- CaMgS2 (calcium magnesium sulfide) (space group Pmmn): r2SCAN meta-GGA mean electron mass 0.54 electron masses